A neutral Gd vacancy (VGd) in hexagonal Gd3CuSnS7 (gadolinium copper tin sulfide) (space group P63) (24-atom supercell) was studied in DFT-HSE06, where its computed width of the largest electronic gap close to EF equals 2.014 eV, its computed HOMO-LUMO gap equals 0.138 eV, its net spin magnetisation per cell equals 34 μB and its largest single-site spin moment (m_max) equals 6.873 μB. monoclinic GaSnTe (gallium tin telluride) (space group C2/m) was studied in rVV10, where its B0 equals 28 GPa. monoclinic intermetallic Sr3Au2Sn2 (space group C2/m) was studied in r2SCAN+D3(BJ)-ATM, where its atomic volume equals 30.4 Å^3/atom. Within vdW-DF3-opt1, the tetragonal intermetallic Nb5W4 (1 0 0) surface (space group I4/mmm) (9.7 Å thick film) (remark: doubtful: it includes the strain energy of another functional's geometry) is found to have a surface energy σ of 3.90 J m-2. Within vdW-DF3-opt2, orthorhombic intermetallic CsKCdPb (space group Ama2) is found to have a computed width of the largest electronic gap close to EF of 0.298 eV and a computed HOMO-LUMO gap of 0.298 eV. The (1 1 0) facet of monoclinic Ti3GaC (titanium gallium carbide) (space group C2/m) (8.9 Å thick film) was studied in DFT-r2SCAN, where its WF equals 2.97 eV. Within DFT-PBEsol, the orthorhombic intermetallic Mg3Ag3Zn2 (0 1 0) surface (space group Immm) (11.2 Å thick film) is found to have a surface energy σ of 0.91 J m-2. Within PBEsol+DMFT, cubic Cs2InCrI6 (cesium indium chromium iodide) (space group Fm-3m) (remark: not the ground state) is found to have a largest persistent d-electron local moment in the paramagnet of 3.716 μB and a maximum short-time (τ = 0) d-shell moment of 3.873 μB. A neutral Zr vacancy (VZr) in monoclinic ZrBr2I2 (space group C2/c) (30-atom supercell) was studied in rVV10, where its max. displacement of host atoms equals 2.292 Å. Ga2Te5 (space group C2/m) was studied in BEEF-vdW, where its conduction-band effective mass equals 0.39 mₑ. A (110) slab of intermetallic MgNbCo2 (~11 Å thick) was studied in DFT-HSE06, where its computed band-gap energy equals 0.00 eV. Within DFT-PBEsol, the (1 1 0) facet of orthorhombic Ba2CdP2 (barium cadmium phosphide) (space group Cmc21) (12.9 Å thick film) is found to have a conduction band minimum below the vacuum level of 1.82 eV. Within DFT-HSE06, the tetragonal intermetallic Ta3Nb4Rh (1 1 0) surface (space group P4/mmm) (4.6 Å thick film) (remark: doubtful: it includes the strain energy of another functional's geometry) is found to have a surface energy σ of 2.45 J m-2. A neutral O interstitial (O(i)) in orthorhombic MgVGaO4 (magnesium vanadium gallium oxide) (space group Imma) (28-atom supercell) was studied in DFT-r2SCAN, where its max. displacement of host atoms equals 0.611 Å. RbK2I3 (space group Immm) was studied in r2SCAN+rVV10+SOC, where its hole effective mass (harmonic mean over directions) equals 1.043 mₑ. rhombohedral BiFeO3 (space group R3c) was studied in vdW-DF-cx, where its computed width of the largest electronic gap close to EF equals 0.851 eV and its computed HOMO-LUMO gap equals 0.851 eV. Within TASK, a neutral N vacancy (VN) (site 5 of 6) in monoclinic K2CdN12 (potassium cadmium nitride) (space group C2/m) (45-atom supercell) is found to have a net spin magnetisation per cell of 1 μB and a largest single-site spin moment (m_max) of 0.325 μB. Within PET-OMat-S (machine-learned potential), hexagonal ordered ScTe0.5Se0.5 (space group P63/mmc) is found to have a ΔHf of -1.42 eV atom⁻¹. Within DFT-HSE06, orthorhombic Y2Ni4AlSi3 (yttrium nickel aluminum silicide) (space group C222) is found to have a N(E) within ~0.4 eV of EF of 0.422 states/eV per atom. The (0 1 0) facet of orthorhombic V2HfMoO8 (vanadium hafnium molybdenum oxide) (space group Cmm2) (10.0 Å thick film) was studied in DFT-r2SCAN, where its N(E) within ~0.2 eV of EF equals 0.299 states/eV per atom, its spin polarization near EF equals 99.98 % and its largest single-site spin moment (m_max) equals 1.617 μB. Within DFT-HSE06, La2YIn3Se4S2 (space group P-1) is found to have a mean nearest-neighbour (NN) distance of selenium for a coordination number of 6 of 3.135 Å. Ge replacing Ga (GeGa) (next to 12 Ga) in cubic intermetallic AgGa7 (space group Fm-3m) (1/28 substitution) was studied in r2SCAN+SOC (remark: doubtful), where its N(E) within ~0.4 eV of EF equals 0.377 states/eV per atom. Within DFT-HSE06, the hexagonal SrHSBr (11-20) surface (space group P63mc) (11.7 Å thick film) (remark: doubtful: it includes the strain energy of another functional's geometry) is found to have a surface energy σ of 0.31 J m-2. Within PBEsol+D3(BJ), the tetragonal SrH4N2 (0 0 1) surface (space group I41/amd) (13.6 Å thick film) (remark: doubtful: it includes the strain energy of another functional's geometry) is found to have a surface energy σ of 0.56 J m-2.